Simulation summary

GGA-PBE predicts that WMo₃S₃Se₅ (P3m1) (shear strain of +4.5% between the [0001] and [11̄00] directions) (remark: doubtful: the gap is so narrow that the bands may be inverted) has a mean electron mass of 0.62 electron masses.
GGA-PBE gives ScBiGa₂O₆ (R3) a mean electron mass of 0.71 electron masses.
GGA-PBE gives SnTeSeO₈ (P3m1) a mean electron mass of 0.34 electron masses.
GGA-PBEsol gives HfTiZr₂O₈ (I4̄2m) (+1% (100) biaxial strain) a mean electron mass of 2.92 electron masses.
GGA-PBEsol gives Mg₂ZnO₃ (P3̄m1) ([0001] axis strained uniaxially by +1.6%) a mean electron mass of 0.30 electron masses.
GGA-PBE gives LiScAs₂O₇ (C2) a mean electron mass of 0.58 electron masses.
DFT-LDA gives ordered Sn₀.₇₅Ge₀.₂₅S (Cm) a mean electron mass of 0.29 electron masses.
AM05 predicts that GeSn2N4 (P21/m) (-1% uniaxial strain along [001]) has a mean electron mass of 0.11 electron masses.
GLLB-SC predicts that Ba2SnTiO6 (P4mm) (+1.5% shear strain between [001] and [100]) has a mean electron mass of 0.54 electron masses.
GLLB-SC predicts that SnZnTe₂ (R3m) has a mean electron mass of 0.33 electron masses.
r²SCAN predicts that CaZn₃O₄ (Amm2) has a mean electron mass of 0.26 electron masses.
GGA-PBE gives hexagonal lanthana ([0001] axis strained uniaxially by -1%) (remark: doubtful) a mean electron mass of 1.48 electron masses.